First-principles data

Crystal & Space group & Method & Result \\
\hline
Y2Ir & Pnma & r2SCAN meta-GGA & N(E$_{F}$) including spin-orbit coupling 1.00 per eV per atom; atomisation energy per atom including spin-orbit effects 5.58 eV atom⁻¹ \\
Zr$_{2}$Ta$_{3}$Ir & P6$_{3}$/mmc, #194 & r2SCAN meta-GGA & N(E$_{F}$) including spin-orbit coupling 0.59 per eV per atom; atomisation energy per atom including spin-orbit effects 7.11 eV atom⁻¹ \\
Ta$_{14}$WRu & Cmmm, #65 & r2SCAN meta-GGA & N(E$_{F}$) including spin-orbit coupling 0.96 per eV per atom; atomisation energy per atom including spin-orbit effects 7.52 eV atom⁻¹ \\
ordered Hf$_{0.25}$Zr$_{0.75}$Bi & Pmmn, #59 & r2SCAN+rVV10 & N(E$_{F}$) including spin-orbit coupling 0.59 per eV per atom \\
RhCuSn$_{4}$ & I4/mcm, #140 & r2SCAN meta-GGA & N(E$_{F}$) including spin-orbit coupling 0.26 per eV per atom \\
AgAu$_{5}$Si & P4/mmm, #123 & r2SCAN meta-GGA & N(E$_{F}$) including spin-orbit coupling 0.30 per eV per atom \\
Sr2Cu4BiSb3 & P-4m2 & r2SCAN meta-GGA & N(E$_{F}$) including spin-orbit coupling 0.31 per eV per atom \\
ordered ScHf$_{0.5}$Zr$_{2.5}$ & I4mm, #107 & r2SCAN meta-GGA & N(E$_{F}$) including spin-orbit coupling 1.07 per eV per atom; atomisation energy per atom including spin-orbit effects 5.17 eV atom⁻¹ \\